Computed values

Task: estimate the DFT (PBE) result for ZrGeSi4N8 (Pm, monoclinic).
Answer: ⟨d_NN⟩ (Zr site, 4-fold coordination) 2.014 angstrom

Q: What does DFT (PBE) give for ZrSi2N4 (Pm, monoclinic)?
A: The ⟨d_NN⟩ (Zr site, 4-fold coordination) is 2.028 angstrom.

Q: What does DFT (PBE) give for ZrGeSiO6 (P2, monoclinic)?
A: The ⟨d_NN⟩ (Zr site, 4-fold coordination) is 1.958 angstrom.

Task: estimate the DFT-LDA result for ZrSi5N8 (Pm).
Answer: ⟨d_NN⟩ (Zr site, 4-fold coordination) 1.980 angstrom

Task: estimate the DFT (PBEsol) result for ordered Hf0.5Zr0.5SSe (C2, monoclinic).
Answer: ⟨d_NN⟩ (Zr site, 4-fold coordination) 2.466 angstrom

Q: What does DFT (PBEsol) give for ZrGe2Si3N8 (Pm, monoclinic)?
A: The ⟨d_NN⟩ (Zr site, 4-fold coordination) is 2.002 angstrom.

Q: What does DFT (PBE) give for ZrSi2O6 (C2, monoclinic)?
A: The ⟨d_NN⟩ (Zr site, 4-fold coordination) is 1.962 angstrom.